TaZr2C2Si [P3m1] / PET-OMat-S (machine-learned potential) / frequency of the lowest Γ-point optical mode (negative values denote imaginary frequencies): 56.34 cm-1
TaNbC2 [R-3m], +2.25% uniaxial strain along [0001], other dimensions held / PBEsol / frequency of the lowest Γ-point optical mode (negative values denote imaginary frequencies): 89.53 cm-1
Sc3TiN4 [Pm-3m] / LDA / frequency of the lowest Γ-point optical mode (negative values denote imaginary frequencies): 247.3 cm-1
Au₇Cu₃ [C2] / SevenNet-l3i5 (machine-learned potential) / frequency of the lowest Γ-point optical mode (negative values denote imaginary frequencies): 37.32 cm-1
NbWAl₆ [Cmmm] / PBEsol / frequency of the lowest Γ-point optical mode (negative values denote imaginary frequencies): 75.06 cm-1
MgGa₂P₂ [P6₃/mmc] / PET-OMAD-S (machine-learned potential) / frequency of the lowest Γ-point optical mode (negative values denote imaginary frequencies): 54.33 cm-1
ScCuOTe [Pmm2] / SevenNet-l3i5 (machine-learned potential) / frequency of the lowest Γ-point optical mode (negative values denote imaginary frequencies): 57.51 cm-1
B₂NP [P3m1], +1% uniaxial strain along [1-100], other dimensions held / GFN1-xTB (tight binding) / frequency of the lowest Γ-point optical mode (negative values denote imaginary frequencies): 266.9 cm-1
TiSiC2 [P3m1] / PET-OMat-S+D3(BJ) (machine-learned potential) / frequency of the lowest Γ-point optical mode (negative values denote imaginary frequencies): 93.30 cm-1
ordered In₀.₅Ga₀.₅S, 2D sheet, on the lattice of InGaSe2 / LDA / frequency of the lowest Γ-point optical mode (negative values denote imaginary frequencies): 54.87 cm-1
ZrPb₃ [I4/mmm] / PBEsol / frequency of the lowest Γ-point optical mode (negative values denote imaginary frequencies): 46.13 cm-1
ordered In₀.₇₅Ga₀.₂₅Se₀.₇₅S₀.₂₅ [P3m1], -3% biaxial strain in the (0001) plane / r2SCAN+rVV10 / frequency of the lowest Γ-point optical mode (negative values denote imaginary frequencies): 17.31 cm-1
TaGe₂ (tantalum digermanide) [I4/mmm], +1% uniaxial strain along [100] / PBEsol / frequency of the lowest Γ-point optical mode (negative values denote imaginary frequencies): 166.2 cm-1
C40 chromium disilicide, -2.25% biaxial strain in the (0001) plane, other dimensions held / LDA / frequency of the lowest Γ-point optical mode (negative values denote imaginary frequencies): 217.5 cm-1
ordered Al₀.₇₅In₀.₂₅As [P4̄3m], +0.5% uniaxial strain along [110] / PBE / frequency of the lowest Γ-point optical mode (negative values denote imaginary frequencies): 68.80 cm-1
AlB7N4P4 [Pmm2] / PET-MAD-S 1.6+D3(BJ) (machine-learned potential) / frequency of the lowest Γ-point optical mode (negative values denote imaginary frequencies): -93.99 cm-1